DFT results

Crystal & Symmetry & System & Functional & Result \\
\hline
ordered Ta$_{0.5}$Nb$_{0.5}$As$_{0.5}$P$_{0.5}$ & No. 8 & +0.75% uniaxial strain parallel to [010] & GGA-PBEsol & E$_{strain}$ 0.575 meV per atom; uniaxial stress (tension positive) 1.607 GPa \\
Fe2Co3Ni & P3m1 & +3% biaxial strain in the (11-20) plane, other dimensions held & MACE-MPA-0 (machine-learned potential) & E$_{strain}$ 23.22 meV per atom; average in-plane normal stress (+ tensile, − compressive) 10.40 GPa \\
Ni$_{2}$PdIn$_{3}$ & No. 65 & +2% (001) biaxial strain & CHGNet 0.3.0 (machine-learned potential) & E$_{strain}$ 6.266 meV per atom; average in-plane normal stress (+ tensile, − compressive) 2.562 GPa \\
sphalerite (ZnS) & - & -0.5% (001) biaxial strain & GGA-PBE & E$_{strain}$ 0.218 meV per atom; average in-plane normal stress (+ tensile, − compressive) -0.346 GPa \\